Calculated properties

We ran RPBE on r2SCAN geometries on dissolved K in RhAl in Pm-3m (rich limits set by the pure elements or spontaneous vacancies, ignoring other compounds) (remark: the same calculation in r2SCAN missed its lab check; this route is in doubt) and found that its equilibrium Ea for Al-vacancy-assisted diffusion from the ground-state site, Rh-rich is 1.79 eV and its equilibrium Ea for Al-vacancy-assisted diffusion from the ground-state site, Al-rich is 3.46 eV.